First-principles data

CdHg2SeTe2 (P3m1), +1.8% shear strain between [1-100] and [11-20] / Stillinger-Weber (force field) (remark: without LO-TO splitting) / highest phonon wavenumber at q = 0 (without LO–TO splitting): 238 cm^-1
η-InCu$_2$ (P6$_3$/mmc) / PBE / E$_{form}$: 0.1 eV per atom [experimental value: formation enthalpy = -24 kJ/mol (η)]
HgCd$_5$S$_6$ (Cm), (001) biaxial strain, ε = +1.5% / PET-OMat-S+D3(BJ) (machine-learned potential) / strain-induced change in total energy: 3.300 meV atom⁻¹ / mean in-plane stress (negative in compression): 1.380 GPa
SnGe$_4$Si (C2) / GFN1-xTB (tight binding) / volume: 22 Å³ per atom
Au$_2$AsPO$_8$ (C2), (001) biaxial strain, ε = +0.5% / SevenNet-l3i5 (machine-learned potential) / volume: 16 Å³ per atom
SnSe2 (Pa-3) / PET-OMat-S (machine-learned potential) (remark: doubtful: the cell is unstable against strain in DFT) / B$_0$: 55 GPa
NbVS$_4$, sheet / PBEsol (remark: doubtful: it includes the strain energy of another functional's geometry) / E$_{form}$: -1.0 eV per atom
BiMn$_2$CuSe$_4$ (Cm) / PBEsol / E$_{form}$: -0.2 eV per atom
Mn2AsBr (P3m1), at a pressure of 4 GPa / LDA / magnetization M: 0.0 Bohr magnetons per atom
MoNbN$_2$ (P$\bar{6}$m2) / SevenNet-0 (machine-learned potential) / c$_{44}$: 56.91 GPa
galena (lead sulfide) (Fm$\bar{3}$m), (001) biaxial strain, ε = +0.5% / HSE06@PBE / calculated minimum direct energy gap: 0.889 eV [experimental value: unstrained PbS (rocksalt, Fm-3m): smallest direct gap = 0.41 eV (300 K, direct)]
Sc3AlN4 (R-3m) / HSE06+D3(BJ) / calculated minimum direct energy gap: 2.665 eV
Sr2HfSnO6 (Fm-3m) / MACE-MPA-0 (machine-learned potential) (remark: without LO-TO splitting) / highest phonon wavenumber at q = 0 (without LO–TO splitting): 789 cm^-1
GaGeInO$_4$ (R3m) / B3LYP / calculated VBM–CBM gap: 2.4 eV
ordered Ge$_{0.1}$Si$_{0.9}$ (R3m) / PBE / direction-averaged hole mass m$_h$ (harmonic mean): 0.208 m_0
HfNb5N6 (C2/m) / PBE / volume: 11 Å³ per atom
In2SeS, sheet / r²SCAN / calculated minimum direct energy gap: 2.145 eV
In$_3$GaAs$_3$Bi (Amm2) / MACE-MPA-0 (machine-learned potential) / lowest zone-centre optic mode frequency (negative when imaginary): 25.45 cm^-1
Ni$_3$Mn$_2$Fe (P4mm) / vdW-DF / magnetization M: 0.9 Bohr magnetons per atom
ordered Sn$_{0.5}$Si$_{0.5}$O$_2$ (Ima2) / HSE06@PBE / calculated minimum direct energy gap: 4.317 eV
Cd$_5$MgS$_3$Se$_3$ (P3m1), (0001) biaxial strain, ε = -1.5% / PBE / strain-induced change in total energy: 3.623 meV atom⁻¹ / mean in-plane stress (negative in compression): -1.288 GPa
Cd$_3$SeTe$_2$ (P$\bar{3}$m1), under 1 GPa / PBE / electronic DOS in a window of about ±0.2 eV centered on the Fermi energy: 0.334 states/eV per atom
ordered AgGaSe$_{0.5}$Te$_{1.5}$ (Fmm2) / PBEsol / volume: 24 Å³ per atom
ordered Mg$_{0.5}$Zn$_{0.5}$GeO$_3$ (R3) / r²SCAN / m$_e$*: 0.30 m_0